elemental silicon, defect pair of a substitutional Zn dopant and a substitutional S dopant, charge +1, spin 1/2, about Cs symmetry, nucleus: Si with 4 Si at 2.35 to 2.36 Å, 3.81 Å from the atom with the most spin, mean of 2 alike, the lower in isotropic coupling's size of 2 such; PBEsol on HSE06 geometries (remark: probably depends on the cell's size); integrated spin magnetization in the atom's Voronoi volume: 0.013 electrons
monoclinic hafnium(IV) oxide (No. 14), defect pair of Sc incorporated on the Hf sublattice and Sc incorporated on the Hf sublattice, charge -1, spin 1/2, about C1 symmetry, nucleus: Sc with 7 O at 2.06 to 2.33 Å, part of the defect, 2.17 Å from the atom with the most spin; DD-PBE0 on HSE06 geometries (remark: this charge is never the stable one); integrated spin magnetization in the atom's Voronoi volume: -0.009 electrons